Simulation summary

r2SCAN on a learned potential's geometries gives one additional N atom incorporated in an amorphous W4N matrix (mean of the model structures) (remark: exchange with the host's own atoms wasn't searched, and may be easier; a learned potential made the glass) an average hop length on the easiest percolating route of 1.5 Å.